{"compound": "RhAl2", "space_group": "Fm-3m", "method": "r²SCAN", "single-crystal elastic constant C44 [GPa]": 42.61, "isotropic Poisson ratio (VRH)": 0.364, "longitudinal wave velocity of the polycrystalline aggregate [km s⁻¹]": 6.004, "transverse wave speed cT in a polycrystalline solid [km s⁻¹]": 2.775, "θD from the mean sound velocity [K]": 365.6}
{"compound": "CdGa2O4 spinel", "system": "at 4 gigapascals", "method": "GGA-PBEsol", "single-crystal elastic constant C44 [GPa]": 84.04, "isotropic Poisson ratio (VRH)": 0.368, "longitudinal wave velocity of the polycrystalline aggregate [km s⁻¹]": 6.291, "transverse wave speed cT in a polycrystalline solid [km s⁻¹]": 2.873, "θD from the mean sound velocity [K]": 430.2}
{"compound": "TiCoCuAl", "space_group": "F-43m", "method": "GGA-PBEsol", "single-crystal elastic constant C44 [GPa]": 102.1, "isotropic Poisson ratio (VRH)": 0.324, "longitudinal wave velocity of the polycrystalline aggregate [km s⁻¹]": 6.380, "transverse wave speed cT in a polycrystalline solid [km s⁻¹]": 3.252, "θD from the mean sound velocity [K]": 466.7}
{"compound": "Sc3Y2Ga2N7", "space_group": "R3m", "method": "MACE-MPA-0 (machine-learned potential)", "single-crystal elastic constant C44 [GPa]": 79.03, "isotropic Poisson ratio (VRH)": 0.294, "longitudinal wave velocity of the polycrystalline aggregate [km s⁻¹]": 7.218, "transverse wave speed cT in a polycrystalline solid [km s⁻¹]": 3.900, "θD from the mean sound velocity [K]": 568.3}